First-principles data

- amorphous multicomponent oxide with In, Ga and Zn cations in a mole ratio of 5:1:3, O atom (bonded to 2 Ga and 2 Zn; 3.80 Å from the defect) at an O vacancy holding one H (charge -1; as H on metal; the missing O was bonded to 1 Ga and 2 Zn; nearest metals Zn at 2.0 Å, Zn at 2.0 Å, Ga at 2.1 Å, In at 2.6 Å and Ga at 3.3 Å): LAK on r2SCAN geometries (remark: such values missed their lab check; a learned potential made the glass; metals trap two of the electrons, and in HSE06 such forms are almost never as stable as charge +1) ¹⁷O quadrupolar coupling constant C_Q 3.21 MHz
- initially bare Ru(10-10), after adsorbing 1.1 O per nm², removal of one surface atom as Ru(g), 0.92 nm² cell: rev-vdW-DF2//r2SCAN+rVV10 (remark: not checked against measurements; an upper bound; its electronic state is in doubt; r2SCAN+rVV10's magnetism here may be an artefact) energy of removal at the most favourable site found, using surface ligands where any are needed 8.30 eV
- rhombohedral ZnInGaO4 (IGZO) (space group R3m), vanadium on the In site, ordered structure, +2 charge state, defect concentration 1×10²⁰ cm⁻³, electron-phonon scattering neglected: HSE06 (partly with r2SCAN force constants) + T-matrix and Boltzmann transport (remark: the same calculation in r2SCAN missed its lab check on dopants that give free carriers; the change in the bonds probably reaches beyond the atoms calculated; the real, disordered material conducts heat much less well) average mass-only phonon-defect scattering rate at 0.5 THz 0.0044 ns⁻¹, average mass-only phonon-defect scattering rate at 1 THz 0.066 ns⁻¹, average mass-only phonon-defect scattering rate at 1.5 THz 0.34 ns⁻¹, average mass-only phonon-defect scattering rate at 2 THz 0.89 ns⁻¹, average mass-only phonon-defect scattering rate at 3 THz 11 ns⁻¹, average mass-only phonon-defect scattering rate at 4 THz 15 ns⁻¹
- amorphous In-Ga-Zn oxide (In:Ga:Zn = 5:1:6), Zn atom (bonded to 4 O; 3.73 Å from the defect) at an O vacancy holding two H (charge 0; as two H on metals; the missing O was bonded to 3 In; nearest metals In at 2.0 Å, In at 2.4 Å, In at 2.5 Å, In at 2.6 Å and In at 3.1 Å): r2SCAN meta-GGA (remark: not checked against measurements; a learned potential made the glass; includes a lasting rearrangement of the glass; with the core hole its sign may differ) Zn 1s BE shift (initial state only) vs. mean Zn BE of the defect-free film 0.01 eV, initial-state ΔBE(Zn 1s) vs. the same atom without the defect -0.02 eV
- H-terminated Si(110) (one H per surface Si atom), recoil ejection of SiH from the surface, kick 50° from the outward normal at a random open azimuth to the group SiH as a whole, which has 3 Si-Si bonds to the surface and whose Si lies 1.22 Å below the highest atom, 1.25 nm² cell at 0 K, one trajectory after a recoil of 12.64 eV: r2SCAN molecular dynamics Δz of SiH at 8.91 fs 0.51 Å, Δz of SiH at 18.6 fs 1.03 Å, Δz of SiH at 28.6 fs 1.50 Å, Δz of SiH at 40.76 fs 2.01 Å, Δz of SiH at 54.9 fs 2.52 Å, Δz of SiH at 70.25 fs 3.00 Å
- beta-carborundum, H–H defect pair (H_{i}–H_{i}), ground-state structure at each charge state q: HSE06 hybrid DFT (remark: the pair may not be bound; it may have changed its form; not checked against measurements) change in defect formation energy at -2% biaxial strain in the (001) plane, most favorable orientation, charge state +2, Fermi level at the VBM 305 meV
- gas-phase DEA pathway from CHF2CF2CHF2 to F plus a CHF2CF2CHF⁻ ion consisting of weakly bound subunits, parent molecule: 1,1,2,2,3,3-hexafluoropropane: ωB97M-V//ωB97X-D3(BJ) (remark: not checked against measurements) thermochemical reaction threshold ΔE(0 K) 2.48 eV
- Gd–Sc co-doped polar o-phase HfO2 (Pca2_1) with Gd on 3.12% and Sc on 3.12% of cation sites, compensated by vacancies on 1.56% of O sites, zero stress, one Hf30GdScO63 special quasirandom structure (SQS): HSE06 hybrid DFT (remark: not checked against measurements; 4f levels left out) calculated band gap (counting any defect levels) 5.16 eV
- gas-phase reaction Sc(MeCp)3 → Sc(MeCp)2 + MeCp: r2SCAN-D4//PBE0-D3(BJ) (remark: not checked against measurements) BDE at 298 K 280.4 kJ mol⁻¹
- a-Si3N4 with an areal density of 4.3 per nm² for NH2 and 4.3 per nm² for NH, reaction NH2* + pyrrole → NC4H4* + NH3, 10 Pa gas pressure, 1.16 nm² cell: transition-state theory on HSE06-D3(BJ)//r2SCAN+rVV10 (remark: r2SCAN+rVV10 missed its lab check on sticking probabilities; its edge-sharing tetrahedra may be unusually reactive; one patch of a glass that a learned potential made; the slab has a lower form; with estimated vibrations) Arrhenius parameter Ea for the rate constant from the adsorbed state at 250 °C 1.67 eV, log10 of the first-order rate constant for reaction of the adsorbed species, in s⁻¹, at 250 °C -4.5, log10(k_−1/s⁻¹) for the reverse step at 250 °C -0.9, log10 of the reaction probability per impingement at T = 250 °C -13.5
- methylated amorphous SiO2 (a model of SiOCH), with 2.8 Si-CH3 and 1.4 OH per nm², bis(cyclopentadienyl)ruthenium adsorbed on a full inhibitor layer of acetic acid (bound by AcOH + OH* → C2H3O2* + H2O; 0.7 per nm²), 1.45 nm² cell: transition-state theory on r2SCAN+rVV10 (remark: not checked against measurements; one patch of a glass that a learned potential made; the slab may have a lower form; with estimated vibrations) kB T² d ln k_des/dT for molecular desorption at 250 °C 0.46 eV, log10 of the frequency factor for molecular desorption in s⁻¹ at 250 °C 16.3, decadic logarithm of the molecular desorption rate constant in s⁻¹ at 150 °C 10.8, decadic logarithm of the molecular desorption rate constant in s⁻¹ at 250 °C 11.9, decadic logarithm of the molecular desorption rate constant in s⁻¹ at 350 °C 12.6
- clean Ir(111), W atom (in C4O4W; bonded to 4 C, and to 3 Ir of the surface) of the adsorbed product of the step W(CO)5* → W(CO)4* + CO* (earlier: W(CO)6 dissociates at its bond to CO), surface concentration Γ = 0.98 nm⁻²: RPBE ΔSCF on r2SCAN+rVV10 geometries (remark: its lab check passed, but had no case like this; its calibration, in a metal, may not carry over; the product may have lower forms; less sure for a transition metal in a compound) tungsten 4f7/2 electron binding energy below the Fermi level after calibration against a single experimental peak 30.98 eV